Calculated properties

gas-phase reaction Zn(SiMe3)Cl → ZnCl + SiMe3
functional: a collision-limit estimate on CCSD(T)//PBE0-D3(BJ)
remark: not checked against measurements
log10 k_∞ (s⁻¹), upper bound, 200 °C: -16.1
log10 k_∞ (s⁻¹), upper bound, 300 °C: -10.1
log10 k_∞ (s⁻¹), upper bound, 400 °C: -5.9

the gas-phase reaction Cd(NMe2) → Cd + NMe2
functional: a collision-limit estimate on ωB97M(2)//PBE0-D3(BJ)
remark: not checked against measurements; at the collision or kT/h limit
log10 k_∞ (s⁻¹), upper bound, 200 °C: 13.0
log10 k_∞ (s⁻¹), upper bound, 300 °C: 13.1

the gas-phase reaction GaMe2(iPr) → GaMe2 + iPr
functional: a collision-limit estimate on PBE0-D3(BJ)
remark: not checked against measurements
log10 k_∞ (s⁻¹), upper bound, 200 °C: -9.8
log10 k_∞ (s⁻¹), upper bound, 300 °C: -4.8
log10 k_∞ (s⁻¹), upper bound, 400 °C: -1.3

the gas-phase reaction AuMe(vtms) → AuMe + SiMe3(vinyl), vtms: vinyltrimethylsilane
functional: a collision-limit estimate on CCSD(T)//PBE0-D3(BJ)
remark: not checked against measurements
log10 k_∞ (s⁻¹), upper bound, 200 °C: 4.4
log10 k_∞ (s⁻¹), upper bound, 300 °C: 6.8
log10 k_∞ (s⁻¹), upper bound, 400 °C: 8.4

the gas-phase reaction GeMe3(dmp) → GeMe3 + dmp, dmp: 3-dimethylaminopropyl
functional: a collision-limit estimate on r²SCAN-D4//PBE0-D3(BJ)
remark: not checked against measurements
log10 k_∞ (s⁻¹), upper bound, 200 °C: -12.1
log10 k_∞ (s⁻¹), upper bound, 300 °C: -6.4
log10 k_∞ (s⁻¹), upper bound, 400 °C: -2.3

gas-phase reaction AuCl(CNMe) → AuCl + CNMe, CNMe: methyl isocyanide
functional: a collision-limit estimate on CCSD(T)//PBE0-D3(BJ)
remark: not checked against measurements
log10 k_∞ (s⁻¹), upper bound, 200 °C: -10.9
log10 k_∞ (s⁻¹), upper bound, 300 °C: -5.9
log10 k_∞ (s⁻¹), upper bound, 400 °C: -2.3

the gas-phase reaction ZrBr3 → ZrBr2 + Br
functional: a collision-limit estimate on PBE0-D3(BJ)
remark: not checked against measurements; a ground state's spin is unsure
log10 k_∞ (s⁻¹), upper bound, 200 °C: -31.5
log10 k_∞ (s⁻¹), upper bound, 300 °C: -23.0
log10 k_∞ (s⁻¹), upper bound, 400 °C: -17.0

gas-phase reaction Si(NH2)3(NMe2) → Si(NH2)2(NMe2) + NH2
functional: a collision-limit estimate on r²SCAN-D4//PBE0-D3(BJ)
remark: not checked against measurements
log10 k_∞ (s⁻¹), upper bound, 200 °C: -28.7
log10 k_∞ (s⁻¹), upper bound, 300 °C: -20.3
log10 k_∞ (s⁻¹), upper bound, 400 °C: -14.4

gas-phase reaction Hf(CF3)Cl3 → Hf(CF3)Cl2 + Cl
functional: a collision-limit estimate on ωB97M-V//PBE0-D3(BJ)
remark: not checked against measurements; a species has a lower, rearranged form
log10 k_∞ (s⁻¹), upper bound, 200 °C: -39.3
log10 k_∞ (s⁻¹), upper bound, 300 °C: -29.3
log10 k_∞ (s⁻¹), upper bound, 400 °C: -22.2

gas-phase reaction [Mg(iBu)2]2 → 2 Mg(iBu)2
functional: a collision-limit estimate on PBE0-D3(BJ)
remark: not checked against measurements
log10 k_∞ (s⁻¹), upper bound, 200 °C: 7.3
log10 k_∞ (s⁻¹), upper bound, 300 °C: 9.5
log10 k_∞ (s⁻¹), upper bound, 400 °C: 11.0

gas-phase reaction SnCl4(PMe3) → SnCl4 + PMe3
functional: a collision-limit estimate on CCSD(T)//PBE0-D3(BJ)
remark: not checked against measurements
log10 k_∞ (s⁻¹), upper bound, 200 °C: 9.7
log10 k_∞ (s⁻¹), upper bound, 300 °C: 11.2
log10 k_∞ (s⁻¹), upper bound, 400 °C: 12.2

gas-phase reaction SnCl2(NH3) → SnCl2 + NH3
functional: a collision-limit estimate on PBE0-D3(BJ)
remark: not checked against measurements
log10 k_∞ (s⁻¹), upper bound, 200 °C: 6.9
log10 k_∞ (s⁻¹), upper bound, 300 °C: 8.6
log10 k_∞ (s⁻¹), upper bound, 400 °C: 9.8

gas-phase reaction W(iBu)F5 → WF5 + iBu
functional: a collision-limit estimate on PBE0-D3(BJ)
remark: not checked against measurements
log10 k_∞ (s⁻¹), upper bound, 200 °C: 0.1
log10 k_∞ (s⁻¹), upper bound, 300 °C: 3.7
log10 k_∞ (s⁻¹), upper bound, 400 °C: 6.3

gas-phase reaction InMe2F → InMeF + Me
functional: a collision-limit estimate on ωB97M-V//PBE0-D3(BJ)
remark: not checked against measurements
log10 k_∞ (s⁻¹), upper bound, 200 °C: -11.2
log10 k_∞ (s⁻¹), upper bound, 300 °C: -6.1
log10 k_∞ (s⁻¹), upper bound, 400 °C: -2.5

gas-phase reaction AlMe2I → AlMe2 + I
functional: a collision-limit estimate on ωB97M(2)//PBE0-D3(BJ)
remark: not checked against measurements
log10 k_∞ (s⁻¹), upper bound, 200 °C: -24.3
log10 k_∞ (s⁻¹), upper bound, 300 °C: -17.3
log10 k_∞ (s⁻¹), upper bound, 400 °C: -12.3

the gas-phase reaction In(OH) → In + OH
functional: a collision-limit estimate on CCSD(T)//PBE0-D3(BJ)
remark: not checked against measurements; spin-orbit coupling is treated only roughly
log10 k_∞ (s⁻¹), upper bound, 200 °C: -27.8
log10 k_∞ (s⁻¹), upper bound, 300 °C: -20.3
log10 k_∞ (s⁻¹), upper bound, 400 °C: -15.0